Task: estimate the GGA-PBEsol result for polar orthorhombic (Pca21) Hf0.5Zr0.5O2 ((101) film at +2% biaxial strain, one quasi-random Hf16Zr16O64 cell, single domain, axis 1 the long one and 3 along the polarization as counted from fluorite) (remark: not checked against measurements).
Answer: elastic constant C11 318 GPa, elastic constant C22 383 GPa, elastic constant C33 368 GPa, elastic constant C23 117 GPa, elastic constant C13 91 GPa and elastic constant C12 109 GPa

Task: estimate the harmonic transition-state theory on r2SCAN+rVV10//rev-vdW-DF2 result for the reaction Co(iPr-amd)* → Co* + iPr-amd* on Al/Co-terminated CoAl(110) (iPr-amd: N,N'-diisopropylacetamidinate) (remark: the same calculation in rev-vdW-DF2 missed its lab check on barriers; the energy of spin polarization is rev-vdW-DF2's; the program warned about an electronic state; the slab's lower magnetic state isn't used).
Answer: base-10 logarithm of the forward reaction rate constant in s⁻¹ at 200 °C 5.4, base-10 logarithm of the forward reaction rate constant in s⁻¹ at 300 °C 6.8, base-10 logarithm of the forward reaction rate constant in s⁻¹ at 400 °C 7.7 and log10 of the reverse rate constant in s⁻¹ at 300 °C, per site at unit coverages 8.9

Q: What does r2SCAN meta-GGA give for the Nb-doped (101̄2)[12̄10] symmetric tilt GB in hcp Ru (substituting on the most open Ru site, one solute atom per 0.69 nm²) (remark: this method missed its lab check)?
A: The energy change on moving the solute from a substitutional site in bulk Ru to the segregation site is -0.59 eV.

Task: estimate the rev-vdW-DF2 on r2SCAN+rVV10 geometries result for the reaction Si-C + H2O → Si-OH + H-C of one molecule with one Si-C bond in CH₂-bridged OSG (SiCOH) with CH₂ at 25% of the bridging sites (modeled as Si₃₂C₁₆O₄₈H₃₂) (lowest found in a search over such bonds) (remark: barely checked against measurements; the glass is a bond-switching model; probably about 0.2 eV too low, to judge by coupled cluster on molecules).
Answer: transition-state energy relative to the gas-phase molecule and pristine glass 1.53 eV

Q: What does RPBE give for the tantalum–vacancy pair moving on the iridium sublattice in Ir (path: the lowest for long-range travel)?
A: The activation energy for migration is 2.45 eV.

Q: What does r2SCAN meta-GGA give for polar orthorhombic (Pca21) ZrO2 with Gd on 6.25% of the cation sites and compensating vacancies on 1.56% of the O sites ((111) film at -2% biaxial strain, one quasi-random Zr30Gd2O63 cell, single domain, axis 1 the long one and 3 along the polarization as counted from fluorite) (remark: not checked against measurements; the polar phase is strongly distorted)?
A: The elastic constant C44 is 59 GPa, the elastic constant C55 is 59 GPa and the elastic constant C66 is 91 GPa.

Task: estimate the PBEsol on HSE06 geometries result for interstitial H (charge -1; 4.5 Å into the amorphous SiO2 from the interface; nearest its centre are H at 0.0 Å, Si at 1.5 Å and O at 2.3 Å) in a stack of SiO₂ on (001)-oriented Si₀.₅Ge₀.₅ strained to match the silicon lattice (remark: atoms' shifts narrowly missed their lab check; one small model of the interface; the alloy is an ordered stand-in).
Answer: defect-induced Si 2p BE shift in the initial-state approximation (one atom, 3.7 Å from the defect center) -0.38 eV and defect-induced Si 2p BE shift in the initial-state approximation (one atom, 3.8 Å from the defect center) -0.51 eV

Task: estimate the LAK with a full core hole on r2SCAN geometries result for an O atom (neighbours Ga at 1.87 Å (which has 4 O), Ga at 1.88 Å (4 O), Ga at 2.04 Å (5 O)) in amorphous multicomponent oxide with In, Ga and Zn cations in a mole ratio of 1:3:2 (defect-free, quenched sample 2, 1 eV broadening, energy scale calibrated to ZnO's measured peak) (remark: not checked against measurements; a learned potential made the glass).
Answer: O K-edge absorption cross section at the 1st of 2 peaks 1.58 Mb and peak absorption cross section at the oxygen K edge (2nd peak out of 2) 0.47 Mb